According to r2SCAN, from the optical spectrum, Ca2 Ge1 In2 Sr1 (Cmcm) has an intraband plasma frequency of 2.75 eV.

According to r2SCAN, from the optical spectrum, Ba1 P5 Th4 (R-3m) has an intraband plasma frequency of 3.28 eV.

According to r2SCAN, from the optical spectrum, YMgPd (P-62m) has an intraband plasma frequency of 3.39 eV.

At the r2SCAN, from the optical spectrum level, Pt1 Sr1 Zn1 (Pnma) shows an intraband plasma frequency of 4.22 eV.